Calculated properties

compound  symmetry  experiment  theory  result
Zr3Nb4N8  Cm  -  HSE06  theoretical band gap 0.0 eV
trigonal MoIn2O6  #150  -  r²SCAN  density 6.37 g/cm³; energy above competing phases 53 meV/atom; cohesive energy 4.97 eV/atom
orthorhombic NbBiO4  #52  NbBiO4 (phase not stated): density 7.297 g/cm³ (from XRD lattice parameters)  r²SCAN  density 7.24 g/cm³; energy above competing phases -38 meV/atom; cohesive energy 5.65 eV/atom
TaReOs  I4mm  -  r²SCAN  bulk modulus 316 GPa